According to HSE06-D3(BJ)//r2SCAN+rVV10 with a ωB97M-V cluster correction, the etch step (*N)2(*NH)SiF + H2S(g) → (*N)2SiF(SH)···*NH2 (H2S adding across the Si-N back bond (to *NH)) on β-Si3N4(0001) with surface group densities of 6.0 nm⁻² for NH2 and 6.0 nm⁻² for NH (in-plane cell area of 1.50 nm²) (remark: r2SCAN+rVV10 missed its lab check on barriers) has an activation barrier (from the adsorbed state) of 1.42 eV, a transition-state energy (relative to the separated reactants) of 1.11 eV, a reverse barrier (from an intermediate) of 0.82 eV and an overall barrier (largest rise from any state to a later one) of 1.42 eV.

According to r2SCAN+rVV10, the reaction H* + H* → H2(g) (recombinative desorption) at the two atoms of one dimer (Si-H and Si-H) on H-covered Si(001)-2×1, with one Sn atom in the nearest like top site that isn't bonded to the site (surface supercell of 2.36 nm²) (remark: this method missed its lab check on barriers) has an activation barrier of 2.68 eV and a reverse barrier (from the adsorbed products) of 0.52 eV.

According to rev-vdW-DF2//r2SCAN+rVV10, the etch step (*Ge)2SiCl2 + HCl(g) → (*Ge)SiCl3 + *GeH (HCl breaking the Si-Ge back bond; once the site has reacted with 1 Cl2; Ge in place of two of the site's Si neighbours) on Si(100)-(2×1), with one Cl on each dimer atom (1.18 nm² cell) (remark: r2SCAN+rVV10 missed its lab check on barriers; a lower path may exist; includes the strain of a crowded layer) has an activation barrier (from the adsorbed state) of 1.75 eV, a transition-state energy (relative to the separated reactants) of 1.60 eV, a reverse barrier of 1.62 eV and an overall barrier (largest rise from any state to a later one) of 1.75 eV.

At the HSE06-D3(BJ)//r2SCAN+rVV10 level, the etch step H(g) → H (on its neighbour Ge), with the surface's Ge-Ge parted (the first reaction of H• near the Ge-Ge back bond of (*Ge)2GeCl2; once the site has reacted with 1 Cl2) on Ge(100)(2×1)-Cl, one Cl atop each dimer atom (cell area 1.28 nm²) (remark: this method missed its lab check on barriers; a lower path may exist; another bond may react more easily; includes the strain of a crowded layer; semilocal DFT tends to lower or remove radicals' barriers; the saddle may be that of another motion) shows an activation barrier (from the adsorbed state) of 0.05 eV, a transition-state energy (relative to the separated reactants) of 0.02 eV, a reverse barrier of 0.99 eV and an overall barrier (largest rise from any state to a later one) of 0.05 eV.

At the ωB97M-V//r2SCAN+rVV10 level, the reaction OH* + H2 → H* + H2O on amorphous MoO3 with 4.1 OH/nm² (model of the native oxide on Mo) (supercell area of 1.46 nm²) (remark: r2SCAN+rVV10 missed its lab check on barriers; a higher saddle may lie on the way; a lower path may exist; one patch of a glass that a learned potential made) shows an activation barrier (from the adsorbed state) of 1.55 eV and a transition-state energy (relative to the separated reactants) of 1.43 eV.

At the HSE06-D3(BJ)//r2SCAN+rVV10 level, the etch step F(g) → F (on the site's own Si), with the surface's Ge-Si (the named bond) parted (the first reaction of F• near the Si-Ge dimer bond of (*Ge)2(*GeF)SiF) on Si0.5Ge0.5(100) 2×1 with a single F bonded to each dimer atom (site with one Si atom initially bonded to one F (1.59 Å) and three Ge (2.38, 2.39, 2.46 Å), 1.22 nm² surface cell) (remark: this method missed its lab check on barriers; a barrierless path may exist; a lower path may exist; another bond may react more easily; its electronic state is in doubt; one random arrangement of the alloy; semilocal DFT tends to lower or remove radicals' barriers; the etchant has already bound at the start; the saddle may be that of another motion) shows an activation barrier (from the start of the path) of 0.45 eV and a transition-state energy (relative to the separated reactants) of -2.10 eV.

According to r2SCAN+rVV10, the reaction O-InMe2* + H2O → O-InMe(OH)* + CH4 (co-reactant's ligand exchange; following O-H* + InMe3 → O-InMe2* + CH4; the grafted In is bonded to one O and one OH of the surface) on SiO2(101) surface (α-cristobalite) bearing 4.9 OH/nm² as single silanols (surface supercell of 1.63 nm²) (remark: this method missed its lab check on barriers) has an activation barrier (from the adsorbed state) of 1.11 eV, a transition-state energy (relative to the separated reactants) of 0.29 eV and a reverse barrier (from the adsorbed products) of 1.45 eV.

According to rev-vdW-DF2//r2SCAN+rVV10, the etch step *RuO2Cl + *Cl → RuO2Cl2(g) (the Ru is an adatom, and takes Cl from the terrace) on Ru(0001) with a terrace Cl coverage of 1.0 nm⁻² (cell area 1.01 nm²) (remark: not checked against measurements; no saddle was found; the initial surface has a lower form) has an activation barrier of 5.81 eV.

At the ωB97M-V//r2SCAN+rVV10 level, the reaction Hf(MeCp)2Me(OMe) → Hf(MeCp)2(OMe)* + Me* (Hf(MeCp)2Me(OMe) = methoxo(methyl)bis(methylcyclopentadienyl)hafnium) on hydroxylated (-111) surface of monoclinic ZrO2, with 4.5 bridging OH groups per nm² (supercell area of 1.33 nm²) (remark: r2SCAN+rVV10 missed its lab check on barriers; includes a rearrangement of the surface) shows an activation barrier (from the adsorbed state) of 1.14 eV.

According to rev-vdW-DF2//r2SCAN+rVV10, the ligand transfer F* + BCl3 → Cl* + BFCl2, which hands Cl to a top Al atom (originally bonded to 3 O and 3 F; already with 1 Cl in place of as many F) on fluorinated α-Al2O3(0001) with 15.3 F/nm² (cell area 1.37 nm²) (remark: r2SCAN+rVV10 missed its lab check on barriers; a surface atom is also pulled from its site) has an activation barrier (from the adsorbed state) of 2.04 eV, a transition-state energy (relative to the separated reactants) of 1.76 eV and a reverse barrier (from the adsorbed products) of 0.12 eV.

According to HSE06-D3(BJ)//r2SCAN+rVV10, the reaction MoO2Cl2 → MoO2Cl* + Cl* (dissociative adsorption) on bare (10-10) surface of wurtzite ZnO (surface supercell of 1.34 nm²) (remark: r2SCAN+rVV10 missed its lab check on barriers; a lower path may exist) has an activation barrier (from the adsorbed state) of 0.30 eV, a transition-state energy (relative to the separated reactants) of -2.34 eV and a reverse barrier of 0.76 eV.

According to r2SCAN+rVV10, the reaction Hf(NEtMe)4 → C12H31HfN4* + H* (by C-H scission, on the surface's metal atoms; Hf(NEtMe)4 = tetrakis(ethylmethylamido)hafnium) on clean (100)-oriented TiN surface (supercell area of 1.16 nm²) (remark: this method missed its lab check on barriers; crowded by its periodic images) has an activation barrier (from the adsorbed state) of 1.18 eV and a transition-state energy (relative to the separated reactants) of -1.71 eV.

At the r2SCAN+rVV10 level, the reaction Si2Cl6 → Si2Cl3* + Cl* + Cl* + Cl* (in which further bonds part too) on pristine W(110) (supercell area of 1.13 nm²) (remark: this method missed its lab check on barriers; a lower, reacted state exists) shows an activation barrier (from the adsorbed state) of 0.12 eV.

According to RPBE//r2SCAN+rVV10, the reaction SiH3* → SiH2* + H* (decomposition of an adsorbed fragment; the group's H moves to a surface Si atom that is three or more bonds from its site, and its Si atom bonds to a surface Si atom that is two bonds from its site) at the two atoms of one dimer (Si-SiH3 and Si-H) on Si(001)-2×1 surface with a single subsurface P atom beneath the reactive site, otherwise clean (surface supercell of 2.36 nm²) (remark: r2SCAN+rVV10 missed its lab check on barriers; a bare dimer is flat rather than buckled in some state; a lower path may exist; its electronic state is in doubt) has an activation barrier of 1.08 eV and a reverse barrier of 1.71 eV.

According to r2SCAN+rVV10, the reaction MoO2Cl2 → MoOCl2* + O* on bare CoSi2(111) slab with a Si-Co-Si top trilayer (supercell area of 1.10 nm²) (remark: this method missed its lab check on barriers; a higher saddle may lie on the way; other bonds change too; the adsorbed molecule has a nearly broken bond) has an activation barrier (from the adsorbed state) of 0.97 eV.

According to RPBE//r2SCAN+rVV10, the reaction C8H17S* → C8H17* + S* at a full inhibitor layer of 1-octanethiol (bound by OctSH → C8H17S* + ½ H2; 6.1 per nm²) on pristine Cu(111) (supercell area of 1.48 nm²) (remark: r2SCAN+rVV10 missed its lab check on layers' densities and losses) has an activation barrier of 1.58 eV.

According to HSE06-D3(BJ)//r2SCAN+rVV10, the reaction C6H11* + H2O → C6H12O + H* at a full inhibitor layer of 3-hexyne (bound by hexyne + H* → C6H11*; 2.8 per nm²) on Cu2O(100) slab with 5.6 bridge-bonded OH per nm² (native Cu oxide model) (supercell area of 1.43 nm²) (remark: r2SCAN+rVV10 missed its lab check on layers' densities and losses; a higher saddle may lie on the way) has an activation barrier (from the adsorbed state) of 2.38 eV and a transition-state energy (relative to the separated reactants) of 1.89 eV.

According to r2SCAN+rVV10, the etch step Cl2(g) → Cl (held as an anion, near the surface but with no covalent bond to it) + Cl (on 3 Mo) (Cl2 breaking its Cl-Cl bond) on monolayer MoS2, with one top S in 16 missing (1.40 nm² cell) (remark: not checked against measurements; no saddle was found) has an activation barrier (from the start of the path) of 0.00 eV.

At the r2SCAN+rVV10 level, the reaction Ga (adatom) + Si (top layer) → Ga (top layer) + Si (adatom) (an adatom's exchange into the top layer) on clean Si(001)-(2×1) under +3.0% biaxial strain (surface supercell of 2.51 nm²) (remark: not checked against measurements; a bare dimer is flat rather than buckled in some state; on this stretched face a flat dimer may be lower) shows an activation barrier of 1.48 eV and a reverse barrier of 1.54 eV.

According to r2SCAN+rVV10, the reaction C5H7O2* + H2 → Hacac + H* at a full inhibitor layer of acetylacetone (enol) (bound by Hacac → C5H7O2* + ½ H2; 3.3 per nm²) on bare Mo(110) (1.54 nm² cell) (remark: this method missed its lab check on layers' densities and losses) has an activation barrier (from the adsorbed state) of 0.68 eV, a transition-state energy (relative to the separated reactants) of 0.63 eV, a reaction energy (from the separated reactants to the adsorbed products) of 0.28 eV, a reaction energy (from the separated reactants to the separated products) of 1.30 eV and a desorption energy of the gaseous product of 1.02 eV.

At the rev-vdW-DF2//r2SCAN+rVV10 level, the reaction PH3(g) → PH2* + H* (dissociative adsorption; PH2 goes to the Ga atom and H to the Ge atom) at the two atoms of one dimer (bare Ge and bare Ga) on clean Ge(001) 2×1 (surface supercell of 2.56 nm²) (remark: r2SCAN+rVV10 missed its lab check on barriers; the adsorbed state is at another site) shows an activation barrier (from the adsorbed state) of 1.16 eV.

At the r2SCAN+rVV10 level, the etch step HF(g) → F (on 2 Sr) + H (on 1 O) (HF splitting its H-F bond, starting over Sr and O) on tetragonal SrTiO3(001) (clean, SrO-terminated) (cell area 1.21 nm²) (remark: not checked against measurements; no saddle was found) shows an activation barrier (from the start of the path) of 0.00 eV.

At the r2SCAN+rVV10 level, the etch step HF(g) → F (on 1 Ga) + H (on 1 N) (HF splitting its H-F bond, starting over Ga and N) on bare GaN(10-10) (0.99 nm² cell) (remark: not checked against measurements; no saddle was found) shows an activation barrier (from the start of the path) of 0.00 eV.